- arsenic triiodide (AsI3) in No. 162: r2SCAN+rVV10 energy above hull 10 meV/atom, cohesive energy 2.04 eV/atom, density 5.07 g/cm³, formation energy with spin-orbit coupling -0.181 eV/atom; vs experimental value: AsI3 (R-3): cohesive energy 1.76 eV per atom (heats of formation), formation enthalpy -56.9 kJ/mol (298 K); AsI3 (hexagonal, R-3): density 4.73 g/cm³ (298 K)
- NaLiOsBr6 in No. 163: r2SCAN+rVV10 magnetic moment 0.00 μB per atom
- Tl2TeSe2 in No. 15: r2SCAN+rVV10 band centre from the valence band top (filled shells, Te 5p) -2.11 eV, electrons per atom (filled shells, Se 4p) 4.2, band centre from the valence band top (filled shells, Se 4p) -2.81 eV
- K2WCl4F2 in C2/m: r2SCAN+U+rVV10 shifted to the HSE06 gap refractive index at long wavelengths 1.80, electronic permittivity 3.25, refractive index at 589 nm 1.84, birefringence at long wavelengths 0.157, birefringence at 589 nm 0.189, onset of direct absorption at 1 per μm 3.35 eV
- K2GaI3 in Immm: r2SCAN+rVV10 energy above hull 76 meV/atom, cohesive energy 2.74 eV/atom, density 3.63 g/cm³, formation energy with spin-orbit coupling -1.189 eV/atom
- C11H11N3O2S in P-1: r2SCAN+SOC valence spin splitting 0.00 meV, valence spin splitting coefficient α 0.00 eV Å, conduction spin splitting 0.00 meV, conduction spin splitting coefficient α 0.00 eV Å
- Na3HoCl6 in No. 14: r2SCAN+rVV10 bulk modulus 25 GPa
- TbBe13 in Fm-3c: r2SCAN absorption of a small sphere in water (400 to 700 nm) 15 μm²/μm³, absorption of a small sphere in water (700 to 1350 nm) 8.3 μm²/μm³
- NiGe4 in No. 139: r2SCAN field gradient Vzz (Ni) -0.38 ×10²¹ V/m², field gradient's asymmetry (Ni) 0.00, quadrupole coupling size (Ni) 1.49 MHz, highest NQR line (Ni) 0.747 MHz, field gradient Vzz (Ge) 5.49 ×10²¹ V/m², field gradient's asymmetry (Ge) 0.24
- HfPdPtCu in I-4m2: r2SCAN electrons per atom (filled shells, Cu 3d) 9.7, band centre from the Fermi level (filled shells, Cu 3d) -2.99 eV
- C4H12Cl2CoN20 in No. 104: r2SCAN+rVV10 formation energy -0.09 eV per atom
- Fr2AmO4 in I4/mmm: r2SCAN sizes of spin moments (with spin-orbit coupling, Am) 2.70 μB
- AgBiS2 in R-3m: r2SCAN shear modulus 18.5 GPa, Young's modulus 50.7 GPa, Poisson ratio 0.38, density 7.11 g/cm³, hydrostatic bulk modulus 66.7 GPa, universal anisotropy index 0.69; vs experimental value: AgBiS2 (matildite, P-3m1): density 6.99 g/cm³ (calculated from cell, X-ray)
- NaTl3Ce2S6 in No. 12: r2SCAN+SOC r2SCAN gap with the coupling 0.78 eV
- La3NiPd2Sn3 in No. 189: r2SCAN states at the Fermi level 0.23 per eV per atom
- YRhP in No. 198: r2SCAN states at the Fermi level per eV per atom of its element (Y 4d) 0.24, states at the Fermi level per eV per atom of its element (Rh 4d) 0.18, states at the Fermi level per eV per atom of its element (P 3p) 0.099